Simulation summary

The reaction O-GaEt2* + O3 → O-GaEt(CH2CH2-OOOH)* (oxidant's insertion; following O-H* + GaEt3 → O-GaEt2* + C2H6; the grafted Ga is bonded to one O and one OH of the surface) on hydroxyl-covered β-Ga2O3(010) surface bearing 5.8 terminal and 5.8 bridging OH groups nm⁻² (cell cross-section 1.37 nm² parallel to the surface) was studied in ωB97M-V//r2SCAN+rVV10 (remark: not checked against measurements), where its reaction energy (from the separated reactants to the product) equals -2.44 eV and its reaction energy (from the separated reactants to the product, at the best site found) equals -3.03 eV.
the reaction NH2* → NH* + H* on Al-terminated D023-ZrAl3(110) was studied in harmonic transition-state theory on RPBE//rev-vdW-DF2, where its log10 of the forward rate constant in s⁻¹ (200 °C) equals -1.4, its log10 of the forward rate constant in s⁻¹ (300 °C) equals 1.2, its log10 of the forward rate constant in s⁻¹ (400 °C) equals 3.0 and its log10 of the backward rate constant in s⁻¹ (300 °C, per site at unit coverages) equals 3.1.
F-43m AlSb containing 2.7×10²⁰ cm⁻³ of O_Sb defects (1.56% of Sb sites) (periodic charge-neutral dopants, lattice of the undoped crystal from vdW-corrected r2SCAN (rVV10), site point group 3m, no spin-orbit coupling) was studied in r2SCAN (remark: not checked against measurements), where its computed mean energy of the minority-spin impurity band in the gap (above the valence band edge) equals 0.94 eV, its computed bottom of the minority-spin impurity band in the gap (above the valence band edge) equals 0.57 eV, its computed top of the minority-spin impurity band in the gap (above the valence band edge) equals 1.08 eV, its filling of the minority-spin impurity band in the gap equals 0.0 %, its share on O of the minority-spin impurity band in the gap equals 8 % and its share on O's neighbors of the minority-spin impurity band in the gap equals 23 %.
a shorted capacitor of polar (Pca21) HfO2 (001) between W(110) electrodes (8 cation planes thick, bcc W strained to fit the film, abrupt single-domain model, polarization counted from cubic fluorite, with 1/2 O added and 1/2 H added for each outermost cation at its top interface, polarized toward the top interface) was studied in LDA on r2SCAN+rVV10 geometries (remark: not checked against measurements), where its shift of the top interface's electron barrier from the stoichiometric interface's equals -0.23 eV.